DD-r2SCANH with spin-orbit coupling predicts that orthorhombic Mg₂CdTeSe₂ [Cmc2₁, orthorhombic] has a DD-r²SCANH direct–fundamental gap difference E_g,dir − E_g of 0.00 eV.